Simulation summary

| formula | space group | case | theory | remark | result |
|---|---|---|---|---|---|
| YTe | P63/mmc | (11-20) surface, 10.6 Å film | PBE+D2 | doubtful: it includes the strain energy of another functional's geometry | E_surf 0.93 J/m² |
| PtTiSi2 | Pmn2_1 | (100) face, 4.0 Å thick film | DFT-PBEsol | - | nearest-neighbor distance averaged over all atoms 2.447 angstrom; z_max − z_min of the slab's atomic positions 2.274 angstrom; smallest interatomic separation 2.411 angstrom |
| BaSb2O6 | P-31m | neutral H interstitial, 27-atom cell, from the pure elements | PBEsol+D3(BJ) | doubtful: it includes the strain energy of another functional's geometry | ΔE_f 0.73 eV |
| AlGaAs2 | Cm | (010) face, 10.0 Å thick film | DFT (LDA) | - | ionization potential (IP) 5.34 eV |
| Sn2CdMgO6 | R3 | v_Sn^0 defect (site 2 of 2), 40 atoms per supercell, pure elements as reference | DFT-PBEsol | - | ΔE_f 10.94 eV |
| Sr2SeS | P4/mmm | (110) surface, 12.4 Å film | DFT (LDA) | doubtful: it includes the strain energy of another functional's geometry | E_surf 0.55 J/m² |
| VCuOTe | P4/nmm | - | DFT-PBEsol | - | cell length a 3.589 angstrom; c 9.420 angstrom; crystallographic density D_x 7.064 g/cc; nearest-neighbor distance averaged over all atoms 2.308 angstrom; smallest interatomic separation 2.019 angstrom |
| Al5InN6 | R3 | v_N^0 defect (site 4 of 4), 24 atoms/cell | HSE03 | doubtful: the moment doesn't fit the electron count, so bands are partly filled on this k-mesh | computed largest spacing between adjacent energy levels near the Fermi level 2.762 eV; computed gap between the highest occupied and lowest unoccupied levels 0.000 eV; net spin magnetic moment per cell 0.750 μ_B; maximum local spin moment 0.049 μ_B |
| orthorhombic perovskite scandium orthoaluminate | - | Ga_Sc defect, site fraction 1/8 | DFT-PBE | - | computed largest spacing between adjacent energy levels near the Fermi level 4.212 eV; computed gap between the highest occupied and lowest unoccupied levels 4.212 eV |
| Ba2MgReO6 (barium magnesium rhenium oxide) | Fm-3m | v_Ba^0 defect, 30 atoms/cell | DFT-PBE | - | average displacement of first-nearest-neighbor atoms away from the defect site 0.038 angstrom; largest host-atom relaxation distance 0.105 angstrom |
| Cu4Au | R-3m | (10-11) face, 6.9 Å thick film | vdW-DF-C09 | - | E_vac − E_F 4.62 eV |
| GeSi5 | Cm | O_i^0 defect, germanium-rich, 36 atoms/cell | r²SCAN+rVV10 | doubtful: it includes the strain energy of another functional's geometry | ΔE_f -3.38 eV |